Simulation summary

| Crystal | Symmetry | Method | B0 [GPa] |
|---|---|---|---|
| Rh3Cu | I4/mmm | r2SCAN | 249 |
| KBaAlTe3 | Pnma | r²SCAN+rVV10 | 22 |